Computed values

Q: What does ωB97M-V/SMD//B3LYP-D4 with no outer waters give for [HfF3(OH)2(H2O)]- in aqueous media (octahedral, singlet)?
A: The lowest Wiberg bond order from Hf to F is 0.58, the highest Wiberg bond order from Hf to F is 0.61, the lowest Wiberg bond order from Hf to hydroxide is 0.72, the highest Wiberg bond order from Hf to hydroxide is 0.80 and the Wiberg bond order from Hf to water is 0.28.